{"compound": "LuSF", "space_group": "P4/nmm", "method": "DFT-PBE", "net moment [μB/atom]": 0.00}
{"compound": "KTaF6 (potassium hexafluorotantalate)", "space_group": "P42/mcm", "method": "DFT (r2SCAN)", "net moment [μB/atom]": 0.00}